KHgCd in Pmna by r²SCAN -> V/N 31.5 Å³ per atom
NiPb3Sc5 in P63/mcm by r²SCAN -> largest atom-resolved magnetic moment 0.26 μB, magnetization 0.00 T, magnitude of the spin polarisation P at the Fermi energy 0.0 %, energy gain of the FM state over the most stable alternative spin configuration -6 meV per magnetic atom